First-principles data

ordered In₀.₅Al₀.₅As₀.₂₅Sb₀.₇₅ [Pm], P_{As} (site 1 of 2), 1 in 4
functional: r²SCAN+D3(BJ)
ΔE_sub: 0.04 eV

Mo₃ZrTe₈ [Pm], Bi_{Te} (site 3 of 8), 1 in 16
functional: r²SCAN+rVV10
remark: doubtful: it includes the strain energy of another functional's geometry
ΔE_sub: 0.61 eV

WTa₂ZrC₄ [Cmmm], Mo_{W}, 1 in 4
functional: PBE
ΔE_sub: -0.14 eV

ZrSnTe [P4/nmm], Hf substituting for Zr, 1 in 8
functional: AM05
remark: doubtful: it includes the strain energy of another functional's geometry
ΔE_sub: 0.53 eV